Calculated properties

| Formula | Space group | Theory | Remark | ΔH_f [eV atom⁻¹] | experiment |
|---|---|---|---|---|---|
| CoNbTa2W6 | #38 | DFT-HSE06 | doubtful: it includes the strain energy of another functional's geometry | -0.02 | - |
| Cd2Pb2SeTe3 | #139 | PET-MAD-S 1.6 (machine-learned potential) | - | -0.47 | - |
| NiO7S2 | #2 | DFT-PBEsol | - | -1.25 | - |
| CuW8 | #139 | MACE-MPA-0 (machine-learned potential) | - | 0.17 | - |
| CGa2Hf2 | #166 | DFT (LDA) | - | -0.60 | - |
| NpRh2Ge2 | I4/mmm | MACE-MPA-0 (machine-learned potential) | - | -0.55 | - |
| Au4Cr3Pt | #10 | DFT-HSE06 | doubtful: it includes the strain energy of another functional's geometry | -0.14 | - |
| CoGa5Sc | #123 | DFT-HSE06 | - | -0.41 | - |
| Na2S3Si | #12 | BLYP | doubtful: it includes the strain energy of another functional's geometry | -1.02 | - |
| GeMgO5Sn | #15 | SevenNet-l3i5 (machine-learned potential) | - | -1.86 | - |
| Ca2Cl3Cs2FH2 | #63 | DFT-HSE06 | - | -1.94 | - |
| RbSc2Te4Tl | #187 | GAM | - | -0.75 | - |
| TeZr | #187 | DFT-HSE06 | - | -1.10 | - |
| RhV7 | #139 | DFT-HSE06 | doubtful: it includes the strain energy of another functional's geometry | -0.26 | - |
| BaO6PbSn2 | #123 | DFT-r2SCAN | - | -2.04 | - |
| Cl2Sn | #164 | r²SCAN+rVV10 | - | -1.10 | Cl2Sn (Pnma): formation enthalpy = -325 kJ/mol (298 K) |
| AlSnZnZr | #47 | DFT (LDA) | - | -0.38 | - |
| YZnPS | R-3m | rev-vdW-DF2 | - | -1.25 | - |
| HfNbPtS6 | P3m1 | DFT (LDA) | - | -1.19 | - |
| PdAgSn | P4/nmm | DFT-r2SCAN | - | -0.20 | - |
| IrMo8 | #139 | DFT-r2SCAN | - | 0.05 | - |
| AuBa2FO2 | #166 | SevenNet-0 (machine-learned potential) | - | -2.34 | - |
| AlGe3MoV | #8 | DFT-HSE06 | doubtful: it includes the strain energy of another functional's geometry | -0.17 | - |
| ordered PtS1.5Te0.5 | #12 | rMS-RPBEl | doubtful: it includes the strain energy of another functional's geometry | -0.26 | - |
| ZrTaGeSn | P3m1 | DFT-PBEsol | - | -0.29 | - |
| Br2HK | #166 | RPA@r²SCAN | - | -1.14 | - |
| NbWRh6 | P-3m1 | DFT-r2SCAN | doubtful: it includes the strain energy of another functional's geometry | -0.42 | - |
| C2In2NbZr3 | #156 | r²SCAN+rVV10 | - | -0.79 | - |
| Ag2CuGeSe2Te2 | #1 | DFT-r2SCAN | doubtful: it includes the strain energy of another functional's geometry | -0.11 | - |
| Pd3PtTi4 | #42 | MACE-MPA-0 (machine-learned potential) | - | -0.65 | - |
| C7Si9 | #156 | rev-vdW-DF2 | - | 0.47 | - |
| Ir5MnV2 | #38 | vdW-DF-cx | doubtful: it includes the strain energy of another functional's geometry | -0.45 | - |